DFT results

* w-AlN:Sc with Sc at 33.3% of cation sites, ε = -2% (biaxial), (0001) film, Al$_{32}$Sc$_{16}$N$_{48}$ SQS supercell, collective wurtzite-to-wurtzite inversion via the layered-hexagonal geometry: r2SCAN spontaneous polarization P$_{s}$ (half the switched charge along c) 123.6 μC/cm²
* bcc Mo(110)/Mo(110) interface with 44.5 × 10¹⁴ O atoms/cm² between the two sides, stack order bottom → top, close-packed rows ∥: RPBE (remark: the same calculation in r2SCAN missed its lab check; an idealized interface; the parted faces rebuild; a small or negative work is unsure; a lower structure may exist) work of separation W$_{sep}$ at the weakest plane -0.04 J/m2
* reaction in water in which H$_{2}$O$_{2}$, acting with the H$_{3}$O⁺ cation, oxidizes the In–As bond of In(OH)$_{2}$(H$_{2}$O)-AsH$_{2}$ (a molecular model of InAs), 3 additional explicit water molecules, 1 M preassociated etchant, stepwise oxidation: ωB97M-V/SMD//B3LYP-D4 (remark: this method missed its lab check; includes the metal's uptake of water; the metal may hold too few waters) complexation free energy at 25 °C (reactant complex minus separated reactants) -57.3 kJ/mol, Gibbs energy of the first intermediate relative to the separated reactants (with the bond whole and no new group other than water on the metal after the oxidant has split, 25 °C) -300.6 kJ/mol, G(TS2, 2 H transfers) − G(separated reactants) at 25 °C -293.9 kJ/mol, Gibbs energy of the second intermediate relative to the separated reactants (with the bond whole and no new group other than water on the metal after the oxidant has split, 25 °C) -321.6 kJ/mol, Gibbs free energy of TS3 (In-O bond formation) relative to the separated reactants at 25 °C -308.4 kJ/mol, Gibbs energy of the third intermediate relative to the separated reactants (with the bond whole and a new group other than water on the metal after the oxidant has split, 25 °C) -323.0 kJ/mol
* w-Al$_{0.67}$Sc$_{0.33}$N:Y with Y at 8.33% of cation sites, ε = +3% (biaxial), (0001) film, Al$_{28}$Sc$_{16}$Y$_{4}$N$_{48}$ SQS supercell, collective wurtzite-to-wurtzite inversion via the layered-hexagonal geometry: PBEsol (remark: not checked against measurements) ferroelectric switching barrier 45.9 meV per formula unit, ΔE between final and initial polarization states, E$_{final}$ − E$_{initial}$, with dopants kept on their original sites 3.4 meV per formula unit